Formula & Symmetry & System & Theory & Remark & Result \\
\hline
GeBi₂Te₄ & #166 & -2% biaxial strain in the (0001) plane & LDA & - & strain energy E_s 6.225 meV atom⁻¹; mean in-plane stress σ_∥ (positive = tensile) -1.623 GPa \\
Ba2BiTaO6 & I4/m & -1.2% uniaxial strain along [001] & PET-OMAD-S (machine-learned potential) & - & strain energy E_s 1.609 meV atom⁻¹; applied uniaxial stress (σ > 0 for tension) -2.810 GPa \\
LiCaAlF6 & P-31c & -1% biaxial strain in the (0001) plane & PET-OMAD-S (machine-learned potential) & - & strain energy E_s 0.799 meV atom⁻¹; mean in-plane stress σ_∥ (positive = tensile) -1.111 GPa \\
MoPb₂ & #181 & -0.75% uniaxial strain along [1-100] & GGA-PBEsol & - & strain energy E_s 0.470 meV atom⁻¹; applied uniaxial stress (σ > 0 for tension) -0.838 GPa \\
Ca₃Cu₂O₄Cl₂ & #139 & +1% biaxial strain in the (001) plane, other dimensions held & MACE-MPA-0 (machine-learned potential) & - & strain energy E_s 2.440 meV atom⁻¹; mean in-plane stress σ_∥ (positive = tensile) 2.549 GPa \\
ordered Sn₀.₅Si₀.₅O₂ & #22 & -1% biaxial strain in the (001) plane & GGA-PBE & - & strain energy E_s 0.835 meV atom⁻¹; mean in-plane stress σ_∥ (positive = tensile) -0.646 GPa \\
ZrSn₄S₁₀ & #164 & +0.8% biaxial strain in the (0001) plane & PET-OMat-S+D3(BJ) (machine-learned potential) & - & strain energy E_s 1.376 meV atom⁻¹; mean in-plane stress σ_∥ (positive = tensile) 1.168 GPa \\
Ni6GeSi5 & Pmm2 & -3.6% biaxial strain in the (001) plane & PET-OMat-S (machine-learned potential) & - & strain energy E_s 29.18 meV atom⁻¹; mean in-plane stress σ_∥ (positive = tensile) -11.50 GPa \\
PtPdNi2Si4 & Pm & +1% biaxial strain in the (010) plane & SevenNet-0 (machine-learned potential) & - & strain energy E_s 0.671 meV atom⁻¹; mean in-plane stress σ_∥ (positive = tensile) 0.782 GPa \\
KO₃Br & #160 & +2.4% uniaxial strain along [1-100], other dimensions held & GGA-PBE & - & strain energy E_s 0.646 meV atom⁻¹; applied uniaxial stress (σ > 0 for tension) 0.725 GPa \\
Tl₂CdSnTe₄ & #121 & +0.75% uniaxial strain along [110] & MACE-MPA-0 (machine-learned potential) & - & strain energy E_s 0.137 meV atom⁻¹; applied uniaxial stress (σ > 0 for tension) 0.165 GPa \\
ZrSnGe₄Si₂O₁₆ & #8 & -2.4% uniaxial strain along [001], other dimensions held & SevenNet-0 (machine-learned potential) & - & strain energy E_s 7.536 meV atom⁻¹; applied uniaxial stress (σ > 0 for tension) -10.26 GPa \\
ordered Ga₀.₅Al₀.₅P & #160 & -2.25% biaxial strain in the (11-20) plane, other dimensions held & GFN1-xTB (tight binding) & - & strain energy E_s 12.02 meV atom⁻¹; mean in-plane stress σ_∥ (positive = tensile) -4.158 GPa \\
In₂NP & #26 & +2% uniaxial strain along [100], other dimensions held & GGA-PBEsol & - & strain energy E_s 3.600 meV atom⁻¹; applied uniaxial stress (σ > 0 for tension) 2.855 GPa \\
SnSi2O6 & C2 & +0.5% uniaxial strain along [100] & GGA-PBE & - & strain energy E_s -0.002 meV atom⁻¹; applied uniaxial stress (σ > 0 for tension) 0.205 GPa \\
ordered In₀.₅Ga₀.₅S₀.₂₅Se₀.₇₅ & #156 & -2% uniaxial strain along [11-20] & PBE+D3(BJ) & - & strain energy E_s 2.323 meV atom⁻¹; applied uniaxial stress (σ > 0 for tension) -1.449 GPa \\
CuZn₄ & #12 & +3% uniaxial strain along [100], other dimensions held & GGA-PBE & doubtful & strain energy E_s 5.521 meV atom⁻¹ \\
Na₂OsO₄ & #189 & -3.6% biaxial strain in the (0001) plane & MACE-MPA-0 (machine-learned potential) & - & strain energy E_s 13.04 meV atom⁻¹; mean in-plane stress σ_∥ (positive = tensile) -4.913 GPa \\
KHgSb & #194 & -4.5% uniaxial strain along [1-100] & GGA-PBEsol & - & strain energy E_s 11.61 meV atom⁻¹; applied uniaxial stress (σ > 0 for tension) -2.586 GPa \\
CuPt-ordered GaP₀.₅As₀.₅ & #160 & +2% biaxial strain in the (0001) plane & WC & - & strain energy E_s 9.099 meV atom⁻¹; mean in-plane stress σ_∥ (positive = tensile) 3.251 GPa \\
cadmium metastannate & #12 & -2.4% biaxial strain in the (001) plane & MACE-MPA-0 (machine-learned potential) & - & strain energy E_s 6.659 meV atom⁻¹; mean in-plane stress σ_∥ (positive = tensile) -2.860 GPa \\
rock-salt magnesia & - & +1.5% biaxial strain in the (111) plane & GGA-PBE & - & strain energy E_s 5.045 meV atom⁻¹; mean in-plane stress σ_∥ (positive = tensile) 5.326 GPa \\
NaLuO₂ & #141 & +2.25% biaxial strain in the (001) plane & optB88-vdW & - & strain energy E_s 10.71 meV atom⁻¹; mean in-plane stress σ_∥ (positive = tensile) 5.623 GPa \\
tantalum(V) oxide & #59 & -1% biaxial strain in the (010) plane & MACE-MPA-0+D3(BJ) (machine-learned potential) & doubtful & strain energy E_s 4.160 meV atom⁻¹; mean in-plane stress σ_∥ (positive = tensile) -4.842 GPa \\